Computed values

compound & symmetry & functional & remark & La2AsTe–La2SbTe mixing energy (P4/mmm endmembers as reference) [meV/atom] \\
\hline
La6SbAs2Te3 & C2/m & SCAN & doubtful: it includes the strain energy of another functional's geometry & -0.667 \\